Computed values

Formula & Symmetry & Method & Remark & Result \\
\hline
Dy-123 (Dy-123) & - & r2SCAN meta-GGA & - & electronic density of states at the Fermi level N(EF) 0.19 per eV per atom \\
PbCdMnCl6 & #163 & r2SCAN+U+rVV10 & - & DOS-weighted average of E − E_VBM over occupied Mn 3d states -2.75 eV; per-atom electron population of the occupied Cl(3p) states 5.6; DOS-weighted average of E − E_VBM over occupied Cl 3p states -2.25 eV \\
Li8Hg2In & #166 & r2SCAN meta-GGA & - & unscreened Drude plasma frequency ħω_p 5.73 eV; lowest principal unscreened plasma frequency 5.25 eV; lowest plasmon frequency 10.09 eV; Q_LSP (−ε′/ε″) at 633 nm 3.5; solar-weighted absorptance of an optically thick sample 19 %; visible light transmittance of a 10 nm film 63 % \\
Na4RaSb2 & #166 & HSE06 hybrid DFT & - & calculated min. direct gap 1.27 eV; calculated SOC-corrected band gap 1.05 eV; calculated minimum direct band gap with spin-orbit coupling 1.05 eV \\
Rb2NaTmCl6 & Fm-3m & GW (G0W0 from r2SCAN) & 4f levels left out & calculated min. direct gap 8.33 eV; QP weight at the VBM 0.81; quasiparticle weight at the conduction band minimum 0.87 \\
Tl(H2)(SeH) & P21/c & r2SCAN+rVV10 & - & H–H nearest-neighbor distance 0.75 angstrom; minimum hydrogen–selenium bond distance d_min 1.47 angstrom; minimum thallium–selenium bond distance d_min 3.09 angstrom \\
MoRh5 & #65 & r2SCAN meta-GGA & - & unscreened Drude plasma frequency ħω_p 5.57 eV; lowest principal unscreened plasma frequency 4.79 eV; lowest plasmon frequency 9.52 eV; Q_LSP (−ε′/ε″) at 633 nm 0.51; solar-weighted absorptance of an optically thick sample 24 %; visible light transmittance of a 10 nm film 7 % \\
MgCuAl3 & #62 & r2SCAN meta-GGA & - & optical absorption per unit volume of a small spherical particle in water between 400 and 700 nm 7.2 μm²/μm³; optical absorption per unit volume of a small spherical particle in water between 700 and 1350 nm 2.5 μm²/μm³ \\
Bi2Si3O9 & #176 & HSE06 hybrid DFT & - & calculated band gap Eg 5.09 eV \\
NbTe5 & #63 & r2SCAN+rVV10 & - & Fermi-level DOS including spin-orbit effects 0.42 per eV per atom \\
KSrCuBr5 & #15 & r2SCAN+U+rVV10 & - & mean Bader charge on potassium atoms 0.87 e; mean Bader charge on strontium atoms 1.59 e; mean Bader charge on copper atoms 0.84 e; mean Bader charge on bromine atoms -0.66 e \\
Tl2PaNpO6 & I4/mmm & r2SCAN meta-GGA & - & convex hull distance ΔE_hull 26 meV per atom; atomisation energy per atom 5.94 eV atom⁻¹; density ρ 9.81 g cm⁻³; formation enthalpy with spin-orbit coupling -2.736 eV atom⁻¹ \\